Within HSE06 ΔSCF on r2SCAN+rVV10 geometries, a Si atom (in SiH3; bonded to 3 H, and to O of the surface) of the adsorbed product of the step O-H* + Si2H6 → O-SiH3* + SiH4 on a-SiO2 with OH coverage of 4.1 nm⁻² (adsorbed at an areal density of 0.69/nm²) (remark: not checked against measurements; one small patch, and a learned potential made the glass; the surface is metastable, as it has a lower form; the product may have lower forms) is found to have a Si 2p3/2 core-electron binding energy shift (ΔCEBE) relative to Si bound to 3 H and Si in an isolated Si2H6 molecule of 0.79 eV.